Simulation summary

KTlI2 (P-3m1, No. 164) by DFT-r2SCAN => volume 44.5 Å³/atom
cubic CsPbBr3 (Pm-3m, No. 221), -2.4% uniaxial strain along [111], other dimensions held by DFT-PBEsol => average distance from each atom to its closest neighbor 3.151 Å, shortest Pb–neighbor distance in the first coordination shell 2.916 Å, longest center-to-vertex distance in the Pb coordination polyhedron 2.916 Å
Li8SrCaB4O12 (P2/m), +4.5% shear strain between [001] and [010] by GLLB-SC => theoretical lowest direct bandgap 8.358 eV
CdZnS2 (P3m1, No. 156), -1% uniaxial strain along [0001] by PET-OMAD-S (machine-learned potential) => volume 21.8 Å³/atom
HfSiO4 (R-3m, No. 166) by TPSS => electron effective mass 0.84 m₀
DyFe8CuAl2 (I41/amd, No. 141) by DFT-PBE => volume 13.5 Å³/atom
K5NBr2 (P4/mmm, No. 123) by DFT-PBE => mass density 2.209 g/cm³, average distance from each atom to its closest neighbor 3.159 Å, cell parameter a 4.855 Å, cell parameter along the c axis 11.78 Å, mean Br-site bond distance (CN = 9) 3.679 Å
InAlSb2 (Pmc21, No. 26) by DFT-PBEsol => ΔHf -0.09 eV atom⁻¹